First-principles data

compound	symmetry	system	method	nuclear quadrupole splitting of Au [mm/s]	electric field gradient (EFG) Vzz at gold nuclei [×10²¹ V/m²]	asymmetry parameter of the electric field gradient at Au
tetragonal Sc2RuAu	P4/mmm	197Au Mössbauer spectroscopy	r²SCAN	0.92	8.72	0.00